Formula  Space group  Case  Theory  Remark  Result
tetragonal ordered W<sub>0.75</sub>Mo<sub>0.25</sub>Si<sub>2</sub>  P4/mmm  neutral molybdenum-on-tungsten antisite defect (site 2 of 2), supercell of 48 atoms  BEEF-vdW  -  DOS near E<sub>F</sub> (about ±0.4 eV) 0.126 states/eV per atom
hexagonal Ca<sub>2</sub>Pb<sub>3</sub>As<sub>3</sub>O<sub>12</sub>Cl  P6<sub>3</sub>/m  -  MS0  doubtful: it includes the strain energy of another functional's geometry  enthalpy of formation -1.9 eV atom⁻¹